When Si2GeSn [P3m1] (-2% biaxial strain in the (10-10) plane) is calculated with WC, the D(E) averaged from about 0.2 eV below to about 0.2 eV above E$_F$ is 0.140 states/eV per atom, the strain energy E$_s$ is 8.811 meV atom⁻¹ and the mean biaxial stress (tension positive) is -2.964 GPa.
When ordered Ta$_{1.5}$Nb$_{0.5}$N [P3m1, no. 156] is calculated with PBEsol, the D(E) averaged from about 0.2 eV below to about 0.2 eV above E$_F$ is 0.385 states/eV per atom, the shear modulus (VRH average) is 128.7 GPa, the Young's modulus E in the Hill approximation is 334.1 GPa, the elastic constant C$_{11}$ is 457.3 GPa, the elastic constant C$_{12}$ is 128.7 GPa and the elastic constant C$_{13}$ is 217.9 GPa.
When Rh$_5$Mg [P-62m, no. 189] (under biaxial strain of +2% in the (0001) plane, other dimensions fixed) is calculated with r2SCAN+D3(BJ), the D(E) averaged from about 0.2 eV below to about 0.2 eV above E$_F$ is 1.188 states/eV per atom, the strain energy E$_s$ is 16.92 meV atom⁻¹ and the mean biaxial stress (tension positive) is 9.075 GPa.
When W$_6$MoTa [Cmmm, no. 65] is calculated with r2SCAN+SOC, the D(E) averaged from about 0.2 eV below to about 0.2 eV above E$_F$ is 0.373 states/eV per atom.